Task: estimate the GGA-PBEsol result for a Hf dopant on a Mo site in TaWMo2 (Fm-3m) (substituted fraction x = 1/16).
Answer: DOS near EF (about ±0.4 eV) 0.513 states/eV per atom

Task: estimate the GGA-PBE result for an O dopant on a N site (next to 2 Mo and 4 Ta) in TaMoN2 (Pmm2) (with 12.5% oxygen).
Answer: DOS near EF (about ±0.4 eV) 0.428 states/eV per atom

Q: What does GGA-PBEsol give for a neutral Nb vacancy in MoNbS4 (P-6m2) (under -1.2% of biaxial strain in the (0001) plane, 24-atom cell)?
A: The DOS near EF (about ±0.4 eV) is 0.266 states/eV per atom.

Task: estimate the PBE+D3 result for a P dopant on a Ge site (site 2 of 3) in SnSi5C3Ge3 (Cm) (with 16.7% phosphorus).
Answer: DOS near EF (about ±0.4 eV) 0.164 states/eV per atom